| crystal | symmetry | system | method | remark | result |
|---|---|---|---|---|---|
| Au4InBi | R3, #146 | uniaxially strained by +3% along [0001] | DFT (LDA) | doubtful | E(ε) − E(0) 3.927 meV/atom |
| Ga6AsN5 | P31m | +1.2% biaxial strain in the (0001) plane | DFT-PBEsol | - | E(ε) − E(0) 3.723 meV/atom; average of the two in-plane principal stresses (tension taken as positive) 3.890 GPa |
| HfSSe | - | sheet, -0.5% biaxial strain in its plane | DFT-r2SCAN | - | E(ε) − E(0) 0.739 meV/atom; mean normal membrane stress (tension positive) -0.501 N/m |
| Sn2GeTe3 | P-3m1, #164 | uniaxially strained by +0.8% along [1-100] | PET-OMat-S (machine-learned potential) | - | E(ε) − E(0) 0.224 meV/atom; stress along the uniaxial loading direction (positive for tension) 0.300 GPa |
| CdAgPO4 | Cmcm | -0.5% biaxial strain in the (001) plane | DFT-PBE | - | E(ε) − E(0) 0.304 meV/atom; average of the two in-plane principal stresses (tension taken as positive) -0.758 GPa |
| WMo3S4Se4 | P3m1 | -2.4% biaxial strain in the (0001) plane | PBE+D3(BJ) | - | E(ε) − E(0) 18.26 meV/atom; average of the two in-plane principal stresses (tension taken as positive) -6.691 GPa |
| RuNi3Ge4 | Pm, #6 | uniaxially strained by +3.6% along [001] | SevenNet-0 (machine-learned potential) | doubtful: it relaxed to a cell whose proportions differ from the given one's by over 8% | E(ε) − E(0) 1.953 meV/atom; stress along the uniaxial loading direction (positive for tension) 1.428 GPa |
| ordered Sn0.2Si0.3Ge0.5 | R3m, #160 | uniaxially strained by -0.75% along [0001] | DFT-PBE | - | E(ε) − E(0) 0.537 meV/atom; stress along the uniaxial loading direction (positive for tension) -0.895 GPa |
| MgTi4O8 | R-3m, #166 | ε_biax = +0.8% in the (0001) plane | MACE-MPA-0 (machine-learned potential) | - | E(ε) − E(0) 1.409 meV/atom; average of the two in-plane principal stresses (tension taken as positive) 2.399 GPa |
| As3N5 | Imm2, #44 | ε_biax = +1.2% in the (100) plane | SevenNet-0 (machine-learned potential) | - | E(ε) − E(0) 1.427 meV/atom; average of the two in-plane principal stresses (tension taken as positive) 1.572 GPa |
| Nb2WMoS8 | Pmm2 | +1% uniaxial strain along [100] | PBE+D3(BJ) | - | E(ε) − E(0) 1.045 meV/atom; stress along the uniaxial loading direction (positive for tension) 1.901 GPa |
| Ba2RuTaO6 | P4/mmm, #123 | +3% biaxial strain parallel to (001), zero out-of-plane strain | PET-OMat-S (machine-learned potential) | - | E(ε) − E(0) 28.32 meV/atom; average of the two in-plane principal stresses (tension taken as positive) 10.15 GPa |